DFT results

1. CoNi7 (Fm-3m): HSE12 (remark: doubtful; without LO-TO splitting) ω_max(Γ) 313 cm⁻¹
2. RbHgScF6 (P312), -2.4% uniaxial strain along [11-20]: r2SCAN meta-GGA ε_s 8
3. YScIn2N4 (P4/mmm, No. 123): HSE06 hybrid DFT lowest zone-centre optic mode frequency (negative when imaginary) 51.24 cm⁻¹
4. Zr2CSn (R-3m, No. 166): r2SCAN meta-GGA volume 18 Å3/atom
5. Sc2AgIn (P4/mmm, No. 123), under 1 GPa: r²SCAN-L calculated energy gap 0.0 eV
6. Sr2ZnSe2F2 (P-4m2), on the lattice of Sr2ZnTe2F2: HSE06 hybrid DFT calculated energy gap 2.4 eV
7. TiRuNiAl (P4mm, No. 99): MACE-MPA-0 (machine-learned potential) lowest zone-centre optic mode frequency (negative when imaginary) 150.5 cm⁻¹
8. Mn2AlSi2 (P-3m1, No. 164): r²SCAN+rVV10 (remark: not the ground state) magnetic moment per atom 0.9 μ_B/atom